Calculated properties

## monoclinic hafnium oxide, O-site Br, oxygen site having 3 hafnium neighbours, mean distance 2.08 Å, excess of spin-up over spin-down worth 0 μB at charge +5 and 1 μB at charge +4
r2SCAN results
remark: it has rearranged away from the named sites; one charge is never the lowest (negative U); an unsure charge correction; one charge would lose its carrier to a band; the host itself traps this carrier about as well; this method missed its lab check
transition level above valence band (+5/+4): -0.61 eV
transition level below conduction band (+5/+4): 5.19 eV

## ordered Hf0.5Zr0.5O2 (P2_1), Hf-site C, chemically ordered alloy
G₀W₀@r²SCAN + r²SCAN relaxation energies results
remark: the host's gap may be too narrow; the carriers probably lie mostly on the host's atoms; not converged with the cell's size; not checked against measurements
transition level above valence band (0/-2): 4.28 eV

## MgO (Fm-3m), Zr on Mg's site, in its lowest form at each charge
DD-r²SCAN results
remark: not checked against measurements
transition level above valence band (+2/+1): 5.96 eV
pressure coefficient of the transition level's height above the valence band (+2/+1): -4 meV/GPa
pressure coefficient of the transition level's depth below the conduction band (+2/+1): 69 meV/GPa

## 4H-silicon carbide (P6_3mc), W interstitial, total spin moment of 0 μB in the +2 charge state and 1 μB in the +1 charge state
DD-r²SCAN results
transition level above valence band (+2/+1): 1.32 eV
transition level below conduction band (+2/+1): 2.19 eV

## ScAl7N8 (Cm), Sn on Al's site, an ordered alloy, on the 2a site with 4 N neighbours at a mean 1.91 Å
DD-RSH-CAM results
remark: this method missed its lab check
transition level above valence band (+1/-1): 4.75 eV
transition level below conduction band (+1/-1): 1.26 eV

## β-silicon nitride, Si-site Pb, global-minimum configuration found for each charge state
r2SCAN results
remark: not checked against measurements
transition level above valence band (0/-2): 2.45 eV
pressure coefficient of the transition level's height above the valence band (0/-2): -9 meV/GPa
pressure coefficient of the transition level's depth below the conduction band (0/-2): 23 meV/GPa

## m-zirconia, Mo interstitial
G₀W₀@r²SCAN + r²SCAN relaxation energies results
remark: a lower state may be missing; less sure for a partly filled d or f shell; the host's gap may be too narrow; not converged with the cell's size; not checked against measurements
transition level above valence band (+1/0): 4.10 eV

## dysprosium oxide (Dy2O3) (Ia-3), O-site N
HSE06 results
remark: the host's gap may be too narrow; not checked against measurements; 4f levels left out
transition level above valence band (+3/+2): 1.06 eV
transition level below conduction band (+3/+2): 4.41 eV
transition level above valence band (+2/0): 1.72 eV
transition level below conduction band (+2/0): 3.75 eV
transition level above valence band (0/-1): 2.38 eV
transition level below conduction band (0/-1): 3.10 eV

## zinc oxide (ZnO), C interstitial
DD-RSH-CAM results
remark: a lower state may be missing; the host's gap may be too wide; this method missed its lab check
transition level above valence band (+4/+2): 2.53 eV
transition level below conduction band (+4/+2): 1.41 eV
transition level above valence band (+2/+1): 2.88 eV
transition level below conduction band (+2/+1): 1.06 eV
transition level above valence band (+1/0): 3.85 eV
transition level below conduction band (+1/0): 0.09 eV

## 2H-tungsten diselenide, H interstitial
HSE06 results
remark: not checked against measurements
transition level above valence band (+1/0): 1.12 eV
transition level below conduction band (+1/0): 0.40 eV

## α-quartz SiO2 (P3221), interstitial H next to interstitial H, net spin 1 μB at charge -1 and 0 μB at charge -2
HSE06 results
remark: one charge is never the lowest (negative U); the pair isn't bound at some charges
transition level above valence band (-1/-2): 5.75 eV
transition level below conduction band (-1/-2): 2.07 eV

## single Au adatom on a freestanding 1T-ZrS2 monolayer
dielectric-dependent range-separated hybrid r²SCAN results
remark: a shallow level, mostly set by the cell's size; depends on the cell's size; such values missed their lab check
transition level above valence band (+1/0): 2.19 eV
transition level below conduction band (+1/0): 0.67 eV
transition level relative to the vacuum level (+1/0): -5.31 eV

## Ga on Ge's site in free-standing monolayer GeS (puckered)
rev-vdW-DF2 results
remark: such values missed their lab check
transition level above valence band (+1/0): 0.38 eV
transition level below conduction band (+1/0): 1.27 eV
transition level relative to the vacuum level (+1/0): -4.77 eV
transition level above valence band (0/-1): 0.84 eV
transition level below conduction band (0/-1): 0.81 eV
transition level relative to the vacuum level (0/-1): -4.32 eV

## B-Nb2O5 (C2/c), Hf on Nb's site
DD-RSH-CAM results
remark: spin-orbit coupling matters here, and is left out; less sure for a partly filled d or f shell; this method missed its lab check
transition level above valence band (0/-1): 1.74 eV
transition level below conduction band (0/-1): 3.23 eV

## trigonal lithium niobate, O-site P
G₀W₀@r²SCAN + r²SCAN relaxation energies results
remark: an unsure finite-size correction; the host's gap is unsure; not converged with the cell's size; not checked against measurements
transition level above valence band (+5/+3): 3.15 eV

## rhombohedral YOF (R-3m), interstitial B
HSE06 results
remark: a lower state may be missing; the host's gap may be too narrow; this method missed its lab check
transition level above valence band (+3/+1): 4.45 eV
transition level below conduction band (+3/+1): 2.18 eV
transition level above valence band (+1/0): 4.70 eV
transition level below conduction band (+1/0): 1.93 eV
transition level above valence band (-2/-3): 5.77 eV
transition level below conduction band (-2/-3): 0.86 eV